Task: estimate the RPBE on rescaled r2SCAN geometries result for a freestanding 0.93 nm (0001) film of Ti (P63/mmc, hexagonal) (4 atomic layers, 300 K, current along [1-100]) (remark: not checked against measurements; the relaxation wasn't fully converged; functionals differ widely on its moments).
Answer: width-normalised ballistic conductance for a chemical potential shift of -0.2 eV 6.44 G₀/nm, width-normalised ballistic conductance for a chemical potential shift of -0.1 eV 6.73 G₀/nm, width-normalised ballistic conductance for a chemical potential shift of +0.1 eV 11.4 G₀/nm and width-normalised ballistic conductance for a chemical potential shift of +0.2 eV 11.8 G₀/nm

Task: estimate the PW6B95-D3(BJ)//ωB97X-D3(BJ) result for the gas-phase ligand exchange TiCpCl3 + SiH3N(CH3)2 → Ti(N(CH3)2)CpCl2 + SiH3Cl (remark: not checked against measurements).
Answer: activation enthalpy ΔH‡ at 298 K for the singlet pathway from isolated reactants 45.5 kJ/mol